[PET-OMat-S (machine-learned potential)] Sc4RuNi (I422, no. 97), external pressure of 4 GPa: B0 = 98 GPa
[PET-OMat-S (machine-learned potential)] V4MoSi3C8 (P3m1, no. 156): B0 = 195 GPa